With r2SCAN, we obtain for Y₆NbO₁₂ [No. 148] (remark: without LO-TO splitting) a highest Γ-point phonon frequency of 745 1/cm.
With r2SCAN, we obtain for UFe4Al8 [I4/mmm] (remark: without LO-TO splitting) a highest Γ-point phonon frequency of 384 1/cm.
Calculations on InSbSe₃ [No. 36] with r2SCAN+rVV10 (remark: without LO-TO splitting) yield a highest Γ-point phonon frequency of 225 1/cm.
Calculations on Ca₄NiO₆ [No. 167] with r2SCAN+U (remark: without LO-TO splitting) yield a highest Γ-point phonon frequency of 579 1/cm.
Calculations on TiRh [P4/mmm] with r2SCAN (remark: has imaginary modes; without LO-TO splitting) yield a highest Γ-point phonon frequency of 198 1/cm.
Calculations on Tl₂C₂O₄ [No. 14] with r2SCAN+rVV10 (remark: without LO-TO splitting) yield a highest Γ-point phonon frequency of 1587 1/cm.
With r2SCAN+rVV10, we obtain for CsRb₂LaCl₆ [No. 146] (remark: has imaginary modes; without LO-TO splitting) a highest Γ-point phonon frequency of 246 1/cm.
With r2SCAN+rVV10, we obtain for CsLuCdTe₃ [No. 63] (remark: without LO-TO splitting) a highest Γ-point phonon frequency of 172 1/cm.
With r2SCAN+rVV10, we obtain for MnGeSe₄ [No. 10] (remark: without LO-TO splitting) a highest Γ-point phonon frequency of 297 1/cm.
Calculations on C₁₄H₂₄Cl₁₂MnN₈Nb₆ [No. 225] with r2SCAN+rVV10 (remark: without LO-TO splitting) yield a highest Γ-point phonon frequency of 3172 1/cm.
Calculations on CuCo3(PO4)4 [Pm] with r2SCAN+U (remark: without LO-TO splitting) yield a highest Γ-point phonon frequency of 1157 1/cm.
With r2SCAN, we obtain for BeCN₂ [No. 122] (remark: without LO-TO splitting) a highest Γ-point phonon frequency of 2164 1/cm.
With r2SCAN+U+rVV10, we obtain for Cs₂MnBr₄ [No. 62] (remark: without LO-TO splitting) a highest Γ-point phonon frequency of 245 1/cm.
With r2SCAN+rVV10, we obtain for KCuCl₂ [No. 166] (remark: has imaginary modes; without LO-TO splitting) a highest Γ-point phonon frequency of 414 1/cm.
Calculations on SrZn₂Ti₂O₇ [No. 44] with r2SCAN (remark: without LO-TO splitting) yield a highest Γ-point phonon frequency of 747 1/cm.
Calculations on B₂H₆ [No. 14] with r2SCAN+rVV10 (remark: without LO-TO splitting) yield a highest Γ-point phonon frequency of 2689 1/cm.